First-principles data

A neutral Mo antisite on the Ta site in tantalum molybdenum nitride TaMoN2 (P-6m2, #187) (36-atom cell) was studied in LDA, where its density of electronic states g(E) within roughly 0.4 eV on either side of the Fermi level equals 0.433 states/eV per atom. Within r²SCAN, Pd replacing Pt (10-fold site) in Ni3PtGeSi (P3m1, #156) (25% Pd) is found to have a density of electronic states g(E) within roughly 0.4 eV on either side of the Fermi level of 0.442 states/eV per atom. Cd replacing B in molybdenum tetraboride (Immm, #71) (1 in 20) was studied in r²SCAN, where its density of electronic states g(E) within roughly 0.4 eV on either side of the Fermi level equals 0.145 states/eV per atom. MgGeFe4O8 (F-43m, #216) was studied in r²SCAN, where its density of electronic states g(E) within roughly 0.4 eV on either side of the Fermi level equals 0.392 states/eV per atom, its spin polarisation in the vicinity of the Fermi level equals -99.93 % and its largest on-site spin moment equals 3.912 μB. Within LAK, a neutral missing Hf atom in HfTiCN (P4/mmm, #123) (under -1% of biaxial strain in the (001) plane (on the ordered crystal's own axes), 32-atom cell) is found to have a density of electronic states g(E) within roughly 0.4 eV on either side of the Fermi level of 0.191 states/eV per atom. chromium (Im-3m, #229) was studied in GGA-PBE (remark: doubtful), where its density of electronic states g(E) within roughly 0.4 eV on either side of the Fermi level equals 0.767 states/eV per atom, its polarization-averaged intraband plasma energy equals 7.074 eV and its orientationally averaged ρλ figure of merit equals 5.934 10⁻¹⁶ Ω m². Within AM05, TaSi4C5 (R3m, #160) is found to have a density of electronic states g(E) within roughly 0.4 eV on either side of the Fermi level of 0.214 states/eV per atom. Within LDA, AlTi4GeC2 (P-6m2, #187) is found to have a density of electronic states g(E) within roughly 0.4 eV on either side of the Fermi level of 0.387 states/eV per atom. Within GGA-PBEsol, a neutral missing Si atom (site 2 of 4) in TaSi2C3 (P3m1, #156) (48-atom cell) is found to have a density of electronic states g(E) within roughly 0.4 eV on either side of the Fermi level of 0.238 states/eV per atom. Within GGA-PBE, C replacing N (next to 1 Nb and 5 Ta) in tantalum niobium nitride Ta2NbN3 (Cm, #8) (16.7% C) (remark: doubtful) is found to have a density of electronic states g(E) within roughly 0.4 eV on either side of the Fermi level of 0.280 states/eV per atom. Within PBE+D3, the tin germanide Sn2Ge3 (Cm, #8) is found to have a density of electronic states g(E) within roughly 0.4 eV on either side of the Fermi level of 0.071 states/eV per atom. Se replacing S in scandium monosulfide (R-3m, #166) (under +3% of biaxial strain in the (111) plane, 1 in 16) was studied in LDA, where its density of electronic states g(E) within roughly 0.4 eV on either side of the Fermi level equals 0.569 states/eV per atom. TaNbCo3Cu3 (P-6m2) was studied in r²SCAN, where its density of electronic states g(E) within roughly 0.4 eV on either side of the Fermi level equals 0.706 states/eV per atom. P replacing As (4-fold site) in iron nickel arsenide FeNiAs4 (R-3m, #166) (1 in 16) was studied in GGA-PBEsol, where its density of electronic states g(E) within roughly 0.4 eV on either side of the Fermi level equals 0.572 states/eV per atom. Within r²SCAN, W replacing Ti in zirconium titanium silicide ZrTiSi4 (F222, #22) (16.7% W) is found to have a density of electronic states g(E) within roughly 0.4 eV on either side of the Fermi level of 0.303 states/eV per atom. P replacing C (site 4 of 6) in NbSi5C6 (P3m1, #156) (1 in 24) was studied in GGA-PBEsol, where its density of electronic states g(E) within roughly 0.4 eV on either side of the Fermi level equals 0.219 states/eV per atom.